Simulation summary

Crystal, System, Functional, Remark, Result
Mn adatom on Ag(111), unreacted with the surface, RPBE, the same calculation in r2SCAN+rVV10 missed its lab check, adsorption energy relative to the isolated gas-phase atom (positive = exothermic) 1.41 eV
gas-phase ligand exchange Ni(tmeda)Cl2 + SiH2I2 → Ni(tmeda)ClI + SiH2ClI, tmeda: tetramethylethylenediamine, ωB97X-D3(BJ), -, "ΔS_act at 298 K and 1 bar (triplet PES, separated reactants as reference) -203.6 J/(mol K); ZPE(TS) − ZPE(separated reactants) for the triplet channel 4.6 kJ mol⁻¹"
amorphous In-Ga mixed oxide with a molar In-to-Ga ratio of 3:1, "O atom (bonded to 1 In and 2 Ga; 3.29 Å from the defect) at an O vacancy holding one H (charge +1; as H on metal; the missing O was bonded to 3 In and 1 Ga; nearest metals In at 2.0 Å, In at 2.4 Å, Ga at 2.5 Å, In at 2.6 Å and In at 2.8 Å)", HSE06 on r2SCAN geometries, such values missed their lab check; a learned potential made the glass; includes a lasting rearrangement of the glass, ¹⁷O quadrupole coupling C_Q (eQV_zz/h) 5.87 MHz
"Si(100)-(2×1), with one F on each dimer atom", "O atom (in O2Ru; bonded to Ru, and to Si of the surface) of reacted RuO4 (split into O2Ru (on Si) and 2 × O (on Si)), coverage 0.85 per nm²", r2SCAN on r2SCAN+rVV10 geometries, "other products may be lower; less sure, as electrons probably drifted into a level that the hole pulls down", "Bader atomic charge q(O) in the core-hole final state, hole charge counted -0.76 e; screening electrons gained by the adsorbate with the core hole (Bader count, which overstates charge transfer) 0.60"
S substituting for Mo at the coincidence interface of tetragonal MoSi₂(110) with N-terminated WC-type TaN(0001), "one solute atom per 0.71 nm², with TaN strained 2.8% and 2.5% to fit a 4:9 surface-cell match at 0.1° rotation", DFT (r2SCAN), "not checked against measurements; an idealized interface, with no sites tried inside the TaN", "lowest segregation energy, referenced to a substitutional site in bulk MoSi₂ (negative values favour segregation) -4.74 eV"
N-on-O substitutional defect near the amorphous SiO₂/amorphous InGaZnO₄ heterointerface, "d = 5.5 Å from interface 1 into a-SiO₂, local coordination 2 × Si", hybrid DFT (HSE06), one site in one model; a metastable level; includes a wider rearrangement of the stack; not converged with the cell's size; an unsure charge correction; this method missed its lab check, Fermi level above the amorphous InGaZnO₄ VBM at which charge states +5 and +4 have equal formation energy 0.39 eV; (+5/+4) charge transition level below the CBM of amorphous InGaZnO₄ 2.23 eV; Fermi level above the amorphous SiO₂ VBM at which charge states +5 and +4 have equal formation energy 1.14 eV; (+5/+4) charge transition level below the CBM of amorphous SiO₂ 6.34 eV; Fermi level above the amorphous InGaZnO₄ VBM at which charge states +4 and +3 have equal formation energy 0.24 eV; (+4/+3) charge transition level below the CBM of amorphous InGaZnO₄ 2.38 eV
aqueous oxidation of the Si-Sb bond of SiH2(OH)-SbH2 (a cluster model of antimony-doped silicon) by HO2⁻, "reactants plus 3 explicit H2O, etchant conc. 1 M, multistep oxidative route", PBE0-D3(BJ)/SMD//B3LYP-D4, this method missed its lab check; the change with temperature is unreliable, base-10 logarithm of the per-bond Eyring rate in s⁻¹ at 80 °C and an etchant concentration of 1 mol L⁻¹ 6.5
reaction AlH3(N(CH3)3)* → AlH2(N(CH3)3)* + H* on Al/Rh-terminated RhAl(110) precovered with 11.9 F per nm², A = 1.01 nm², r2SCAN+rVV10//rev-vdW-DF2, the same calculation in rev-vdW-DF2 missed its lab check on clean surfaces' barriers; the layer has a lower arrangement that the search missed; the saddle has no imaginary mode on a rigid slab; the surface itself rearranges; counts from the reactant's rearranged layer; may include a further rebuilding of the surface; any barrier to entering the layer is left out; the saddle is mainly another motion than the bond's breaking, saddle-point energy with respect to the gaseous reactant -4.66 eV